{"compound": "4H-carborundum", "space_group": "P63mc", "system": "Pd on the C site, 4H phase, 1×10^20 cm^-3 neutral defects on hexagonal C sites, average over crystal directions", "method": "r2SCAN + T-matrix and Boltzmann transport", "remark": "this method missed its lab check", "phonon thermal conductivity degradation (T = 300 K) [%]": 68, "increase in inverse thermal conductivity at 300 K [m K/kW]": 5.0}
{"compound": "β-Si3N4", "space_group": "P63/m", "system": "Zn on Si's site, neutral, 2 unpaired electrons, 1e20 defects/cm³, averaged over directions", "method": "r2SCAN + T-matrix and Boltzmann transport", "remark": "this method missed its lab check; leaves out scattering by the defect's spin or reorientation; may not be converged in the phonon mesh; this method makes the pure crystal's conductivity far too high; a defect's relative effect may be much too large; the force constants are rough; sensitive to a small gap between the defect's levels", "phonon thermal conductivity degradation (T = 300 K) [%]": 67}
{"compound": "AlSb", "space_group": "F-43m", "system": "interstitial Fe, neutral, 2 unpaired electrons, 1e20 defects/cm³", "method": "r2SCAN + T-matrix and Boltzmann transport", "remark": "this method missed its lab check; leaves out scattering by the defect's spin or reorientation", "phonon thermal conductivity degradation (T = 300 K) [%]": 46, "increase in inverse thermal conductivity at 300 K [m K/kW]": 13}
{"compound": "ZB gallium(III) arsenide", "system": "Ta interstitial, q = +2, S = 3/2, without phonon–carrier scattering, n_def = 1×10²⁰ cm⁻³", "method": "r2SCAN + T-matrix and Boltzmann transport", "remark": "this method missed its lab check on dopants that give free carriers; the defect's scattering is probably a little low; leaves out scattering by the defect's spin or reorientation", "phonon thermal conductivity degradation (T = 300 K) [%]": 51, "increase in inverse thermal conductivity at 300 K [m K/kW]": 24}